Calculated properties

## H-covered Si(001)-2×1, with one C atom just under the site, reaction PH3(g) + H* → PH2* + H2(g) (exchange with a surface group; the two bonds swap partners) at a surface Si atom, A = 2.36 nm² per surface cell
ωB97M-V//r²SCAN+rVV10 results
remark: not checked against measurements
adsorption energy before reaction (negative if bound): -0.27 eV
reaction energy (from the separated reactants to the separated products): -0.18 eV
reaction energy (from the separated reactants to the adsorbed products, before desorption): -0.22 eV
desorption energy of the gaseous product: 0.05 eV

## H-covered Si(001)-2×1, with one P atom just under the site, reaction SiH4(g) + H* → SiH3* + H2(g) (exchange with a surface group; the molecule's Si atom gives one of its own H atoms to the leaving group, and takes the surface's) at a surface Si atom, A = 2.36 nm² per surface cell
RPBE//r²SCAN+rVV10 results
remark: not checked against measurements
adsorption energy before reaction (negative if bound): 0.18 eV
reaction energy (from the separated reactants to the separated products): 0.07 eV
reaction energy (from the separated reactants to the adsorbed products, before desorption): 0.08 eV
desorption energy of the gaseous product: 0.00 eV

## hydroxylated monoclinic HfO2(-111) surface with terminal and bridging OH densities of 2.3 and 2.3 nm⁻², respectively, reaction (O)2Hf(NMe2)2* + H2O → (O)2Hf(NMe2)(OH)* + HNMe2 (co-reactant's ligand exchange; following O-H* + Hf(NMe2)4 → O-Hf(NMe2)3* + HNMe2 and then O-H* + O-Hf(NMe2)3* → (O)2Hf(NMe2)2* + HNMe2; the grafted Hf is bonded to four O of the surface), A = 1.31 nm² per surface cell
rev-vdW-DF2//r²SCAN+rVV10 results
remark: not checked against measurements
adsorption energy before reaction (negative if bound): -1.31 eV
reaction energy (from the separated reactants to the separated products): -0.46 eV
reaction energy (from the separated reactants to the adsorbed products, before desorption): -1.56 eV
desorption energy of the gaseous product: 1.10 eV

## NH2/NH-terminated β-Si3N4(0001) (6.0 and 6.0 nm⁻², respectively), reaction N-SiH2(NEt2)* + NH2 → N-SiH(NEt2)* + NH3 (hydrogen abstraction by a radical; following N-H* + SiH2(NEt2)2 → N-SiH2(NEt2)* + HNEt2; the grafted Si is bonded to one NH of the surface), in-plane supercell area of 1.50 nm²
HSE06-D3(BJ)//r²SCAN+rVV10 with a CCSD(T) cluster correction results
remark: not checked against measurements; no other adsorption site was searched
adsorption energy before reaction (negative if bound): -0.21 eV

## Ge(100) (2×1) surface with two H per dimer, one on each dimer atom, reaction Ge-H* + AlMe3 → Ge-AlMe2* + CH4 (ligand exchange on a hydrogen-ended surface), A = 1.28 nm² per surface cell
ωB97M-V//r²SCAN+rVV10 results
remark: not checked against measurements
adsorption energy before reaction (negative if bound): -0.63 eV
reaction energy (from the separated reactants to the separated products): -0.88 eV
reaction energy (from the separated reactants to the adsorbed products, before desorption): -1.15 eV
desorption energy of the gaseous product: 0.27 eV

## Si0.5Ge0.5(100)-(2×1):F (one F per dimer atom), etch step (*Ge)2(*GeF)SiF + HF(g) → (*Ge)(*GeF)SiF2 + *GeH (HF breaking the Si-Ge back bond), cleavage of the 2.38 Å bond of the Si initially coordinated by F at 1.59 Å and Ge at 2.38, 2.38 and 2.46 Å, cell area 1.22 nm²
HSE06-D3(BJ)//r²SCAN+rVV10 with a ωB97M-V cluster correction results
remark: not checked against measurements; one random arrangement of the alloy
adsorption energy before reaction (negative if bound): -0.52 eV
reaction energy (from the separated reactants to the product): -0.73 eV

## α-cristobalite SiO2(101) with 4.9 Q3 silanols (single Si-OH) per nm², reaction O-SiMe3* + GaMe3 → O-GaMe2* + SiMe4 (inhibitor's displacement; following O-H* + SiMe3(NMe2) → O-SiMe3* + HNMe2; the grafted Si is bonded to one O of the surface), A = 1.63 nm² per surface cell
r²SCAN+rVV10 results
remark: not checked against measurements
adsorption energy before reaction (negative if bound): -0.86 eV
reaction energy (from the separated reactants to the separated products): -0.01 eV
reaction energy (from the separated reactants to the separated products, at the best site found): -0.21 eV
reaction energy (from the separated reactants to the adsorbed products, before desorption): -0.45 eV
desorption energy of the gaseous product: 0.44 eV

## hydroxylated (001) surface of anatase TiO2, bearing 4.7 terminal OH groups per square nanometre, reaction O-H* + AlMe3 → O-AlMe2* + CH4 (first ligand exchange), A = 1.28 nm² per surface cell
RPBE//r²SCAN+rVV10 results
remark: not checked against measurements
adsorption energy before reaction (negative if bound): -0.42 eV
reaction energy (from the separated reactants to the separated products, at the best site found): -2.12 eV

## silicon (100) surface in the 2×1 reconstruction with one hydrogen atom at each end of every dimer, etch step (*Si)2(*SiH)SiH + HCl(g) → (*Si)(*SiH)SiHCl + *SiH (HCl breaking the Si-Si back bond; biaxially strained by -2%), simulation cell of 1.14 nm²
RPBE//r²SCAN+rVV10 results
remark: not checked against measurements
adsorption energy before reaction (negative if bound): 0.10 eV
reaction energy (from the separated reactants to the product): 0.32 eV

## (0001) surface of fluorinated α-Al2O3, 15.3 F atoms/nm², ligand transfer F* + SiCl4 → Cl* + SiFCl3, which hands Cl to a top Al atom (originally bonded to 3 O and 3 F), surface area of 1.37 nm² per cell
r²SCAN+rVV10 results
remark: not checked against measurements
adsorption energy before reaction (negative if bound): -0.32 eV
reaction energy (from the separated reactants to the separated products, in the surface's lowest form found): 0.61 eV

## fluorine-terminated m-ZrO2(-111) with a F surface density of 18.0 nm⁻², ligand transfer F* + SiCl2(CH3)2 → Cl* + SiFCl(CH3)2, which hands Cl to a top Zr atom (originally bonded to 5 F and 3 O), surface area of 1.33 nm² per cell
ωB97M-V//r²SCAN+rVV10 results
remark: not checked against measurements; the starting site has a lower form; the surface is metastable, as it has a lower form
adsorption energy before reaction (negative if bound): -0.61 eV
reaction energy (from the separated reactants to the adsorbed products, before desorption): -0.56 eV
reaction energy (from the separated reactants to the separated products, in the surface's lowest form found): -0.06 eV

## Cu(111) surface, no adsorbates or surface termination groups, reaction RuO4 → RuO3* + O* (dissociative adsorption), A = 0.88 nm² per surface cell
RPBE//r²SCAN+rVV10 results
remark: not checked against measurements
adsorption energy before reaction (negative if bound): -0.97 eV
reaction energy (from the separated reactants to the product, at the best site found): -0.56 eV

## bare W(110), reaction H2 → H* + H* (dissociative adsorption), 1.13 nm² cell
RPBE//r²SCAN+rVV10 results
remark: not checked against measurements
adsorption energy before reaction (negative if bound): -0.23 eV
reaction energy (from the separated reactants to the product): -1.22 eV

## zinc-blende ZnS(110), with one H2S for each top Zn, a third of them split into SH and H, reaction S-H* + Hf(NMe2)4 → S-Hf(NMe2)3* + HNMe2 (first ligand exchange), 1.22 nm² cell
HSE06-D3(BJ)//r²SCAN+rVV10 results
remark: not checked against measurements; the reference surface relaxed to a lower form
adsorption energy before reaction (negative if bound): -0.94 eV
reaction energy (from the separated reactants to the separated products): -1.52 eV
reaction energy (from the separated reactants to the separated products, at the best site found): -1.63 eV
reaction energy (from the separated reactants to the adsorbed products, before desorption): -2.07 eV
desorption energy of the gaseous product: 0.55 eV

## clean Si(001)-2×1, with one Sb atom in the nearest like top site that isn't bonded to the site, reaction GeH4(g) → GeH3* + H* (dissociative adsorption) at the two atoms of one dimer (bare Si and bare Si), 2.36 nm² cell
rev-vdW-DF2//r²SCAN+rVV10 results
remark: not checked against measurements
adsorption energy before reaction (negative if bound): -0.36 eV
reaction energy (from the separated reactants to the product): -2.22 eV

## H-precovered AlN(0001), reaction NH2(g) + H* → NH3(g) (abstraction by a radical) at a surface Al atom, θ(H) = 3/4, in-plane cell area 1.00 nm²
HSE06-D3(BJ)//r²SCAN+rVV10 results
remark: not checked against measurements
adsorption energy before reaction (negative if bound): -2.42 eV
reaction energy (from the separated reactants to the separated products): -1.12 eV
reaction energy (from the separated reactants to the adsorbed products, before desorption): -3.79 eV
desorption energy of the gaseous product: 2.67 eV